Computed values

PET-OMat-S (machine-learned potential) run on SrSiTaVO8 (P3, #143) finished: volume per atom = 14.6 Å³/atom